{"formula": "MgHgSn2As3P", "sg": "P1", "xc": "DFT (PBEsol)", "arithmetic mean of the Voigt and Reuss shear moduli [GPa]": 23.22, "Young's modulus E in the Hill approximation [GPa]": 61.03, "max. Γ phonon freq. (computed cell) [cm^-1]": 340.9, "E_mix (ref. MgHgSn2As4 and MgHgSn2P4, both I-4) [meV/atom]": 1.244, "Voigt-Reuss-Hill Poisson ratio ν_VRH": 0.314, "polycrystalline longitudinal elastic wave velocity v_l [km/s]": 3.942}